formula  space group  system  method  remark  result
SrP4  P21/c, #14  -  r2SCAN+D3(BJ)-ATM  -  theoretical largest eigenvalue gap in the neighborhood of the Fermi level 0.430 eV; theoretical E_LUMO − E_HOMO 0.430 eV
Zn2Mg2SiGeO8  Cm, #8  -  LAK  -  conduction-band effective mass 0.36 m₀
Sr2AsCl  R-3m, #166  (11-20)-oriented surface, film thickness 11.1 Å  DFT (r2SCAN)  -  CBM depth below vacuum 2.4 eV
CuCoSr2P2  P-6m2, #187  (11-20)-oriented surface, film thickness 7.8 Å  MACE-MPA-0 (machine-learned potential)  -  surface energy 0.9 J/m2
ZrSc2O  Cmmm, #65  Xe_i⁰ defect, 36-atom supercell, elemental reference states  hybrid DFT (HSE06)  doubtful: it includes the strain energy of another functional's geometry  formation energy E_f 7.5 eV
Cd2SSe  Pmmn, #59  (100)-oriented surface, film thickness 3.9 Å  hybrid DFT (HSE06)  doubtful: it includes the strain energy of another functional's geometry  surface energy 0.4 J/m2
Bi4AuPd  P21/c, #14  -  PET-OMat-S (machine-learned potential)  -  B_0 67 GPa
Rh2MnSi  Fm-3m, #225  -  DFT-LDA  -  near-Fermi-level density of states (DOS, window half-width ≈ 0.4 eV) 0.616 states/eV per atom; spin polarization ratio near the Fermi energy -14.69 %; maximum local spin moment 3.405 μB; MCA energy (positive for easy-axis anisotropy) 0.000 meV atom⁻¹; magnetocrystalline anisotropy energy per unit volume (positive values favor an easy axis) 0.000 MJ/m³; orbital magnetic moment μ_L of the most magnetic species 0.034 μB
Ga7P3As4  R3, #146  Te_As defect (site 2 of 2), 1-in-8 replacement  vdW-DF2  doubtful: it includes the strain energy of another functional's geometry  substitution energy 0.8 eV
In2AlGa2P4As  Cm  -  PET-OMAD-S (machine-learned potential)  -  volume 23 Å³ per atom
Sn3HfS4Se4  Cm, #8  2D sheet, 2-layer  rVV10  -  cleaving energy 0.4 J/m2
Cd3Ag2Au4  C2/m, #12  -  hybrid DFT (HSE06)  -  volume 19 Å³ per atom
Ga2PtLa  -  (001)-oriented slab, thickness: approx. 9 Å, indexing: ordered cell, substitution: Sn for outermost Ga  DFT (r2SCAN)  -  theoretical VBM–CBM gap 0.0 eV
Cu2SnCl6  R3  -  HSE06+D3(BJ)  -  theoretical E_LUMO − E_HOMO 2.408 eV
Ta2W4Mo  Cm  -  PET-OMat-S (machine-learned potential)  -  frequency of the lowest Γ-point optical mode (negative values denote imaginary frequencies) 87.94 cm^-1
Al4Ru5Nb  P4/mmm, #123  -  PET-OMAD-S (machine-learned potential)  without LO-TO splitting  highest-frequency Γ mode without LO–TO splitting 361 cm^-1